Within r2SCAN+rVV10, an S atom (bonded to 4 Mo of the surface) of reacted COS (split into CO (on Mo) and S (on Mo)) on adsorbate-free Mo (110) facet (0.89 nm⁻² coverage) (remark: other products may be lower) is found to have a shortest bond length S-Mo (to the surface) of 2.38 Å, a longest bond length S-Mo (to the surface) of 2.75 Å and a height above the adsorbate-free surface's top heavy atom of 1.7 Å.